Calculated properties

When orthorhombic TlSrCl₃ (space group Pnma, no. 62) is calculated with r²SCAN+rVV10, the mass per unit volume is 4.24 g/cm³, the E_hull (compound itself excluded from the hull) is 50 meV atom⁻¹ and the crystal binding energy relative to isolated atoms is 3.83 eV per atom.